Simulation summary

- MgHfZn2 (Fm-3m), Li substituting for Mg, 1 in 8: r2SCAN D(E) averaged from about 0.4 eV below to about 0.4 eV above EF 0.288 states/eV per atom
- Sc2Ag2SnS6 (C2/m), neutral silver antisite on the scandium site, 33 atoms per supercell: r2SCAN mean outward relaxation of the nearest neighbours around the defect 0.021 Å, maximum change in position of a host atom 0.247 Å
- CoPd8 (I4/mmm), neutral boron in an interstitial position, 27 atoms per supercell: rMS-RPBEl (remark: doubtful) DOS spin polarization near EF -23.65 %, net magnetic moment of the simulation cell (spin only) 11.64 μ_B
- BaCuBi (P6_3/mmc), bismuth-site tin, 1 out of 8: optPBE-vdW substitutional energy 0.47 eV
- La3In5 (Cmcm): HISS D(E) averaged from about 0.4 eV below to about 0.4 eV above EF 0.556 states/eV per atom, Voigt–Reuss–Hill shear modulus 19.61 GPa, modulus of elasticity (Hill average) 52.64 GPa, polycrystalline Poisson's ratio ν (Hill average) 0.343
- Ti3SiGe2 (P6_3/mmc), neutral missing titanium atom (next to 6 Ge), relative to the pure elements, supercell of 36 atoms: HSE06 (remark: doubtful: it includes the strain energy of another functional's geometry) E_f 3.57 eV
- Ca2Ni4AlSi3 (P-4m2), neutral silicon antisite on the nickel site (site 1 of 3), 30 atoms per supercell: PBEsol D(E) averaged from about 0.4 eV below to about 0.4 eV above EF 0.542 states/eV per atom
- Zr2Ru3PdSi3 (Amm2): WC calculated E_gap 0.00 eV
- HHgOF (P2_12_12_1), oxygen-site nitrogen, 1 out of 8: rVV10 substitutional energy 3.70 eV
- ScRh6Ga5 (C2/m), neutral missing rhodium atom (next to 7 Ga, 6 Rh and 1 Sc), 36 atoms per supercell: HSE06 D(E) averaged from about 0.4 eV below to about 0.4 eV above EF 0.224 states/eV per atom
- MoRh6Ge (P4/mmm): r2SCAN cell parameter a 3.824 Å, c-axis length 7.651 Å, density ρ 11.67 g/cm³, average nearest-neighbour interatomic distance 2.689 Å, Ge–neighbour distance averaged over the 12 closest atoms 2.718 Å
- Au3NbTe4 (P-43m), gold-site cadmium, 1 out of 12: mBEEF net magnetic moment of the simulation cell (spin only) 1 μ_B, max. atomic spin moment ms 0.384 μ_B